Calculated properties

r²SCAN molecular dynamics predicts that the recoil ejection of O from the surface of fluorinated bixbyite-type Y2O3(111) with a bridging F density of 3.1 nm⁻² (T = 0 K, cell area A = 1.94 nm², E_recoil = 10.79 eV, outward and ⊥ surface, O bound to 3 substrate Y atoms, height −0.55 Å relative to the topmost atom, single trajectory) has a perpendicular kinetic energy E_⊥ of O at 4.78 fs of 9.98 eV, a perpendicular kinetic energy E_⊥ of O at 9.93 fs of 7.83 eV, a perpendicular kinetic energy E_⊥ of O at 14.83 fs of 5.73 eV, a perpendicular kinetic energy E_⊥ of O at 21.88 fs of 3.87 eV, a perpendicular kinetic energy E_⊥ of O at 30.25 fs of 2.85 eV and a perpendicular kinetic energy E_⊥ of O at 38.07 fs of 2.34 eV.

r²SCAN molecular dynamics predicts that the recoil ejection of O from the surface of Ru(0001), with a quarter layer of O in hcp hollows (2×2) (kick along the outward normal to the O atom, which has 3 O-Ru bonds to the surface and is outermost, 1.01 nm² cell at 0 K, one trajectory after a recoil of 6.322 eV) has a perpendicular kinetic energy E_⊥ of O at 6.41 fs of 4.88 eV, a perpendicular kinetic energy E_⊥ of O at 14.41 fs of 2.47 eV, a perpendicular kinetic energy E_⊥ of O at 26.23 fs of 1.14 eV, a perpendicular kinetic energy E_⊥ of O at 39.73 fs of 0.70 eV and a perpendicular kinetic energy E_⊥ of O at 60.73 fs of 0.48 eV.

r²SCAN molecular dynamics gives the recoil ejection of O from the surface of fluorinated monoclinic HfO2(001), with 7.6 bridging F per nm² (kick 50° from the outward normal at a random open azimuth to the O atom, which has 2 O-Hf bonds to the surface and lies 0.21 Å below the highest atom, 1.06 nm² cell at 0 K, one trajectory after a recoil of 16.74 eV) a perpendicular kinetic energy E_⊥ of O at 5.84 fs of 6.14 eV, a perpendicular kinetic energy E_⊥ of O at 12.24 fs of 4.12 eV, a perpendicular kinetic energy E_⊥ of O at 20.28 fs of 2.27 eV, a perpendicular kinetic energy E_⊥ of O at 32.16 fs of 1.09 eV, a perpendicular kinetic energy E_⊥ of O at 47.57 fs of 0.76 eV and a perpendicular kinetic energy E_⊥ of O at 63.66 fs of 0.70 eV.

r²SCAN molecular dynamics predicts that the recoil ejection of O from the surface of bare tetragonal SrTiO3(001), TiO2-ended (kick along the outward normal to the O atom, which has 2 O-Sr and 2 O-Ti bonds to the surface and is outermost, 1.21 nm² cell at 0 K, one trajectory after a recoil of 10.23 eV) has a perpendicular kinetic energy E_⊥ of O at 4.9 fs of 9.62 eV, a perpendicular kinetic energy E_⊥ of O at 10.1 fs of 7.79 eV, a perpendicular kinetic energy E_⊥ of O at 15.01 fs of 5.75 eV, a perpendicular kinetic energy E_⊥ of O at 22.09 fs of 3.79 eV, a perpendicular kinetic energy E_⊥ of O at 30.63 fs of 2.53 eV and a perpendicular kinetic energy E_⊥ of O at 41.09 fs of 1.56 eV.

r²SCAN molecular dynamics gives the recoil ejection of O from the surface of monoclinic ZrO2(001) after fluorination, with 7.5 bridging F per nm² (T = 0 K, cell area A = 1.07 nm², E_recoil = 12.27 eV, outward and ⊥ surface, O bound to 3 substrate Zr atoms, height −1.75 Å relative to the topmost atom, single trajectory) a perpendicular kinetic energy E_⊥ of O at 4.48 fs of 11.47 eV, a perpendicular kinetic energy E_⊥ of O at 9.2 fs of 9.87 eV, a perpendicular kinetic energy E_⊥ of O at 13.49 fs of 7.94 eV, a perpendicular kinetic energy E_⊥ of O at 19.48 fs of 5.34 eV, a perpendicular kinetic energy E_⊥ of O at 26.56 fs of 4.07 eV and a perpendicular kinetic energy E_⊥ of O at 33.38 fs of 2.97 eV.